crystal & space group & case & theory & result \\
\hline
Al3As3In2P2 & R3m, No. 160 & +1% biaxial strain in the (0001) plane & EV93 & mean electronic relative permittivity 8.948; long-wavelength refractive index (mean over directions) 2.991 \\
As4CdGeIn2 & I-42m, No. 121 & - & LDA & formation energy -0.1 eV per atom \\
chalcopyrite CdGeP2 & I-42d, No. 122 & -1% biaxial strain in the (001) plane & r²SCAN & energy relative to the unstrained cell 1.428 meV/atom; mean in-plane stress, positive in tension -1.032 GPa \\
BaBiO6Pt & P312, No. 149 & +0.5% uniaxial strain along [11-20] & MACE-MPA-0 (machine-learned potential) & volume 17 Å³ per atom \\
Ac2Lu2STe5 & Cm, No. 8 & -0.8% biaxial strain in the (010) plane & HSE06 & volume 33 Å³ per atom \\
AgInS3Zn & Cm, No. 8 & - & optB88-vdW+U & mean electron effective mass 0.12 electron masses \\
Sc4NS3 & Cmmm & - & r2SCAN+rVV10 & density of states within about 0.2 eV of the Fermi level 0.360 states/eV per atom \\
AuNi2Pt3 & P4/mmm, No. 123 & at 10 GPa & GGA-PBEsol & volume 13 Å³ per atom \\
GeO4Ti & I-4m2, No. 119 & -2% biaxial strain in the (001) plane & PET-OMAD-S (machine-learned potential) & energy relative to the unstrained cell 8.228 meV/atom; mean in-plane stress, positive in tension -6.051 GPa \\
Mg3S2SeTeZn & Pmm2, No. 25 & - & GGA-PBEsol & mean electron effective mass 0.21 electron masses \\
As2Ba4BrH & R-3m, No. 166 & -1.5% biaxial strain in the (0001) plane & HSE06 & lowest optical phonon at the zone centre (negative if imaginary) 27.43 cm⁻¹ \\
In2Pd & Fm-3m, No. 225 & - & MACE-MPA-0 (machine-learned potential) & volume 23 Å³ per atom \\